Calculated properties

crystal, system, functional, workfunction [eV]
CoNiAl₂, "(110) film, slab thickness of about 10 Å", GGA-PBEsol, 4.70